First-principles data

With r²SCAN, we obtain for VNiP (P-62m) (no spin) a volume of 11 Å³ per atom. With r²SCAN+rVV10, we obtain for BaOs₂Ge₂ (I4/mmm) a volume of 21 Å³ per atom. With r²SCAN+U, we obtain for V3F8 (C2/m) a formation energy of -3.1 eV per atom. Calculations on LaAuGe (P63/mmc) with GGA-PBE yield a magnetization M of 0.0 Bohr magnetons per atom.